Q: What does DFT-r2SCAN give for C at the Σ3 (112)[1-10] symmetric tilt grain boundary in bcc W (most stable site, one solute atom per 0.74 nm²)?
A: The distance between the carbon solute and its closest tungsten neighbor is 2.04 Å, the Q<sub>Bader</sub>(C solute) is -1.73 e and the V<sub>Voronoi</sub> of the C solute is 9.4 Å3.